Calculated properties

According to r2SCAN+rVV10, Cs$_{2}$YPuSe$_{4}$ (P2/m) has a ΔE$_{hull}$ of 4 meV per atom, an atomisation energy per atom of 4.49 eV atom⁻¹, a ρ of 5.78 g/cm^3 and a formation energy with SOC of -1.925 eV atom⁻¹.
At the r2SCAN+rVV10 level, SrRhSb (P2$_{1}$/c) shows an average Sr Bader charge of 1.39 e, an average Rh Bader charge of -0.97 e and an average Sb Bader charge of -0.42 e.
According to r2SCAN, Mg$_{3}$Ag$_{2}$Zn$_{2}$P$_{4}$ (P$\bar{3}$m1) (remark: elastically unstable) has a ρ of 4.55 g/cm^3.
At the r2SCAN level, ScAm$_{6}$O$_{12}$ (R$\bar{3}$) shows a net spin moment of 1.7 μ_B/atom.
At the r2SCAN level, Zr$_{4}$GaAlC$_{2}$ (P$\bar{6}$m2) shows a shear modulus of 96.2 GPa, a Young's modulus of 233 GPa, a Poisson's ratio of 0.21, a ρ of 5.86 g/cm^3, a modulus of hydrostatic compression of 134 GPa and an A^U of 0.03.
At the r2SCAN shifted to the HSE06 gap level, Ag3CuO2 (R-3m) shows a refractive index at 589 nm (E ⊥ c) of 2.70 and a n$_{c}$(589 nm) of 2.63.
At the r2SCAN+SOC level, BiTeO$_{4}$F (C2/m) shows a spin-orbit-induced spin splitting in the valence band of 0.00 meV, a spin-splitting parameter α of the valence band of 0.00 eV Å, a spin splitting Δ$_{CB}$ of 0.00 meV and a conduction-band spin-splitting constant α of 0.00 eV Å.
According to r2SCAN+U, FeCr4F12 (Immm) has a largest spin magnetic moment in an atom-centered sphere of 3.59 μ_B.